* niobium trisulfide (NbS3) [P2_1/c, monoclinic], arsenic substitutional on sulfur, Wyckoff 4e, x = 0.13, y = 0.07, z = 0.92: r2SCAN+rVV10 with HSE06 band edges number of unpaired electrons in the +1 charge state 0.00, number of unpaired electrons in the 0 charge state 1, number of unpaired electrons in the -1 charge state 0.00